1. hexagonal NiSc2P2 (space group #194): r2SCAN meta-GGA shear modulus 62.9 GPa, Young's modulus 162 GPa, Poisson ratio 0.29, density 4.29 g/cm³, hydrostatic bulk modulus 123 GPa, universal anisotropy index 0.26